Computed values

short-circuited W(110)/HfO2(001)/W(110) capacitor with a polar Pca2_1 film, 8 cation planes thick, bcc W strained to fit the film, abrupt single-domain model, polarization counted from cubic fluorite, with 1/2 O added and 1/2 H added for each outermost cation at its top interface, polarized toward the top interface | r2SCAN+rVV10 (remark: not checked against measurements) | change in electron barrier height at the top interface relative to the stoichiometric interface -0.29 eV
short-circuited Mo(110)/HfO2(001)/Mo(110) capacitor with a polar Pca2_1 film, 8 cation planes thick, bcc Mo strained to fit the film, abrupt single-domain model, polarization counted from cubic fluorite, with 1/2 N added for each outermost cation at its top interface, polarized away from the top interface | RPBE on r2SCAN+rVV10 geometries (remark: not checked against measurements) | change in electron barrier height at the top interface relative to the stoichiometric interface 0.00 eV
RuAl(110)/Pca2_1-Hf0.5Zr0.5O2(001)/RuAl(110) heterostructure under short-circuit boundary conditions, 8 cation planes thick, ordered alloy, CsCl-type RuAl strained to fit the film, abrupt single-domain model, polarization counted from cubic fluorite, with 1/2 O removed and 1/2 F added for each outermost cation at its top interface, polarized away from the top interface | TASK on r2SCAN+rVV10 geometries (remark: not checked against measurements) | change in electron barrier height at the top interface relative to the stoichiometric interface -0.16 eV
a shorted capacitor of polar (Pca21) ZrO2 (001) between W(110) electrodes, 8 cation planes thick, bcc W strained to fit the film, abrupt single-domain model, polarization counted from cubic fluorite, with 1/2 O removed and 1/2 F added for each outermost cation at its top interface, polarized away from the top interface | RPBE on r2SCAN+rVV10 geometries (remark: not checked against measurements) | change in electron barrier height at the top interface relative to the stoichiometric interface -0.17 eV
short-circuited W(110)/Hf0.5Zr0.5O2(001)/W(110) capacitor with a polar Pca2_1 film, film 8 cation planes thick, ordered alloy, bcc W coherently strained to the film, abrupt single-domain model, polarization relative to cubic fluorite, Nb for every outermost cation and 1/2 O added per outermost cation at the top interface, polarized away from the top interface | TASK on r2SCAN+rVV10 geometries (remark: not checked against measurements) | change in electron barrier height at the top interface relative to the stoichiometric interface 0.17 eV
a shorted capacitor of polar (Pca21) Hf0.5Zr0.5O2 (111) between Pt(111) electrodes, 6 cation planes thick, ordered alloy, fcc Pt strained to fit the film, abrupt single-domain model, polarization counted from cubic fluorite, with Si in place of all the outermost cations at its top interface, polarized away from the top interface | RPBE on r2SCAN+rVV10 geometries (remark: not checked against measurements; an electrode reconstructed; rough, as the potential in the film isn't linear; the film became distorted at an interface; an electrode reconstructed in the reference capacitor) | change in electron barrier height at the top interface relative to the stoichiometric interface 1.09 eV
short-circuited Mo(110)/Hf0.5Zr0.5O2(001)/Mo(110) capacitor with a polar Pca2_1 film, 8 cation planes thick, ordered alloy, bcc Mo strained to fit the film, abrupt single-domain model, polarization counted from cubic fluorite, with 1/2 O removed and 1/2 F added for each outermost cation at its top interface, polarized toward the top interface | r2SCAN+rVV10 (remark: not checked against measurements) | change in electron barrier height at the top interface relative to the stoichiometric interface 0.15 eV
short-circuited Ru(0001)/Hf0.5Zr0.5O2(111)/Ru(0001) capacitor with a polar Pca2_1 film, 6 cation planes thick, ordered alloy, hcp Ru strained to fit the film, abrupt single-domain model, polarization counted from cubic fluorite, with V in place of all the outermost cations and 1/2 O added for each outermost cation at its top interface, polarized away from the top interface | LDA on r2SCAN+rVV10 geometries (remark: not checked against measurements; sensitive to spin) | change in electron barrier height at the top interface relative to the stoichiometric interface 0.27 eV
a shorted capacitor of wurtzite Al0.67Sc0.33N (0001) between Ru(0001) electrodes, 8 cation planes thick, ordered alloy with zigzag chains of the rarer cation, hcp Ru strained to fit the film, abrupt single-domain model, with 1/3 N removed for each outermost cation at its top interface, polarized away from the top interface | LDA on r2SCAN+rVV10 geometries (remark: not checked against measurements) | change in electron barrier height at the top interface relative to the stoichiometric interface -0.11 eV